Calculated properties

At the DD-PBE0 on HSE06 geometries level, a defect pair of the Li interstitial and substitutional N on the O site in monoclinic HfO2 (space group #14) (charge +1, spin 1/2, on the O site with 3 Hf at a mean 2.08 Å, about C1 symmetry, nucleus: Li with 4 O at 1.81 to 2.27 Å, 1 N at 2.11 Å and 3 Hf at 2.46 to 2.75 Å, part of the defect, 2.11 Å from the atom with the most spin) (remark: this charge is never the stable one) shows an a_iso(⁷Li) of -1.17 MHz, a dipolar HFCC A_dip of ⁷Li (A∥ = A_iso + 2A_dip) of 2.31 MHz, a nuclear quadrupole coupling constant of lithium-7 of 0.24 MHz and a N↑ − N↓ in the atom's Voronoi cell of 0.002 electrons.

According to PBEsol on HSE06 geometries, a defect pair of the H interstitial and substitutional Li on the Al site in wurtzite AlN (charge 0, spin 1/2, about Cs symmetry, nucleus: Li with 1 H at 1.83 Å, 4 N at 1.88 to 2.26 Å and 3 Al at 2.50 to 2.62 Å, part of the defect, 2.1 Å from the atom with the most spin) has an a_iso(⁷Li) of -8.50 MHz, a dipolar HFCC A_dip of ⁷Li (A∥ = A_iso + 2A_dip) of 3.10 MHz, a nuclear quadrupole coupling constant of lithium-7 of 0.38 MHz and a N↑ − N↓ in the atom's Voronoi cell of 0.032 electrons.

At the DD-PBE0 on HSE06 geometries level, a defect pair of substitutional Li on the Zn site and substitutional Li on the Zn site in InGaZnO4 (space group #10) (Ga and Zn ordered in rows, charge -1, spin 1/2, about Cs symmetry, nucleus: Li with 4 O at 1.95 to 2.01 Å, part of the defect, 2.01 Å from the atom with the most spin, mean of 2 alike) shows an a_iso(⁷Li) of -3.15 MHz, a dipolar HFCC A_dip of ⁷Li (A∥ = A_iso + 2A_dip) of 2.72 MHz, a nuclear quadrupole coupling constant of lithium-7 of -0.10 MHz and a N↑ − N↓ in the atom's Voronoi cell of -0.005 electrons.

At the PBEsol on HSE06 geometries level, a defect pair of substitutional Li on the Ga site and substitutional Fe on the Ga site in monoclinic Ga2O3 (charge +1, spin 3, on the Ga site with 4 O at a mean 1.84 Å and the Ga site with 6 O at a mean 2.00 Å, about C1 symmetry, nucleus: Li with 4 O at 1.85 to 1.96 Å, part of the defect, 3.32 Å from the atom with the most spin) (remark: not a gapped ground state in this method) shows an a_iso(⁷Li) of -0.06 MHz, a dipolar HFCC A_dip of ⁷Li (A∥ = A_iso + 2A_dip) of 0.50 MHz, a nuclear quadrupole coupling constant of lithium-7 of 0.14 MHz and a N↑ − N↓ in the atom's Voronoi cell of 0.003 electrons.

According to PBEsol on HSE06 geometries, B on Ga's site next to Li on Ga's site in wurtzite GaN (space group P63mc) (charge -1, spin 1/2, about C1 symmetry, nucleus: Li with 3 N at 1.95 to 1.96 Å, part of the defect, 2.56 Å from the atom with the most spin) has an a_iso(⁷Li) of -2.85 MHz, a dipolar HFCC A_dip of ⁷Li (A∥ = A_iso + 2A_dip) of 1.50 MHz, a nuclear quadrupole coupling constant of lithium-7 of -0.36 MHz and a N↑ − N↓ in the atom's Voronoi cell of 0.015 electrons.

At the HSE06 level, Ge on Si's site next to interstitial Li in alpha-quartz SiO2 (space group P3221) (charge 0, spin 1/2, about C1 symmetry, nucleus: Li with 4 O at 1.83 to 2.00 Å and 1 Si at 2.58 Å, part of the defect, 2.75 Å from the atom with the most spin) (remark: this charge is never the stable one) shows an a_iso(⁷Li) of 0.35 MHz, a dipolar HFCC A_dip of ⁷Li (A∥ = A_iso + 2A_dip) of 1.07 MHz, a nuclear quadrupole coupling constant of lithium-7 of -0.15 MHz and a N↑ − N↓ in the atom's Voronoi cell of 0.002 electrons.